DFT results

Calculations on a substitutional Cr impurity at the Hf site in monoclinic HfO2 in P21/c (charge 0, spin 1, about C1 symmetry, nucleus: O with 1 Cr at 1.80 Å and 2 Hf at 2.14 to 2.18 Å, 1.8 Å from the atom with the most spin) with HSE yield a principal ¹⁷O hyperfine value (smallest in size) of -6.56 MHz, a principal ¹⁷O hyperfine value (middle in size) of 8.27 MHz, a principal ¹⁷O hyperfine value (largest in size) of 16.3 MHz and a core-polarization part of the isotropic ¹⁷O hyperfine coupling of -3.28 MHz.